Compound	Symmetry	Theory	Result
copper gallium diselenide	P3m1	r²SCAN	3d-projected local density of states at the Fermi level per eV per copper atom 0.20; 4s-projected local density of states at the Fermi level per eV per gallium atom 0.037; 4p-projected local density of states at the Fermi level per eV per gallium atom 0.030; 4p-projected local density of states at the Fermi level per eV per selenium atom 0.13
Ir2UGe2	P4/nmm	r²SCAN	6d-projected local density of states at the Fermi level per eV per uranium atom 0.45; 5f-projected local density of states at the Fermi level per eV per uranium atom 1.55; 5d-projected local density of states at the Fermi level per eV per iridium atom 0.32; 4s-projected local density of states at the Fermi level per eV per germanium atom 0.035; 4p-projected local density of states at the Fermi level per eV per germanium atom 0.21
AuCu4Sb	F-43m	r²SCAN	3d-projected local density of states at the Fermi level per eV per copper atom 0.066; 5d-projected local density of states at the Fermi level per eV per gold atom 0.065; 5s-projected local density of states at the Fermi level per eV per antimony atom 0.031; 5p-projected local density of states at the Fermi level per eV per antimony atom 0.29
BiGa3Au4Sr2	P-4m2	r²SCAN	4d-projected local density of states at the Fermi level per eV per strontium atom 0.46; 5d-projected local density of states at the Fermi level per eV per gold atom 0.11; 4s-projected local density of states at the Fermi level per eV per gallium atom 0.10; 4p-projected local density of states at the Fermi level per eV per gallium atom 0.57; 6s-projected local density of states at the Fermi level per eV per bismuth atom 0.075; 6p-projected local density of states at the Fermi level per eV per bismuth atom 0.43
Ga9InY2	P4/mmm	r²SCAN	4d-projected local density of states at the Fermi level per eV per yttrium atom 0.52; 5s-projected local density of states at the Fermi level per eV per indium atom 0.18; 5p-projected local density of states at the Fermi level per eV per indium atom 0.18; 4s-projected local density of states at the Fermi level per eV per gallium atom 0.11; 4p-projected local density of states at the Fermi level per eV per gallium atom 0.29
AgMg5Ca6	Cmmm	r²SCAN	3d-projected local density of states at the Fermi level per eV per calcium atom 0.75; 4d-projected local density of states at the Fermi level per eV per silver atom 0.026
GaNiCo2	Cmcm	r²SCAN	3d-projected local density of states at the Fermi level per eV per cobalt atom 0.76; 3d-projected local density of states at the Fermi level per eV per nickel atom 0.41; 4s-projected local density of states at the Fermi level per eV per gallium atom 0.057; 4p-projected local density of states at the Fermi level per eV per gallium atom 0.16
Pt2Nb3N	P4132	r²SCAN	4d-projected local density of states at the Fermi level per eV per niobium atom 0.91; 5d-projected local density of states at the Fermi level per eV per platinum atom 0.47; 2p-projected local density of states at the Fermi level per eV per nitrogen atom 0.099